DFT results

cubic ZrRhSr2O6 (Fm-3m, cubic) was studied in r2SCAN meta-GGA, where its real part of the dielectric function at 633 nm equals 4.7 and its optical dielectric constant (imaginary part, 633 nm) equals 0.28.